DFT results

formula & symmetry & system & theory & average volume per atom [Å³ per atom] \\
\hline
Lu$_2$Y$_5$N$_6$F$_2$ & R-3m & - & r2SCAN+rVV10 & 14.0 \\
Rb$_2$CuScF$_6$ & Fm-3m & NSP calculation & r2SCAN+U & 15.4 \\
KZr$_4$O$_2$N$_3$ & R-3m & - & DFT (r2SCAN) & 12.9 \\
LiBiO2(OH)2 & C2/m & - & r2SCAN+rVV10 & 10.3 \\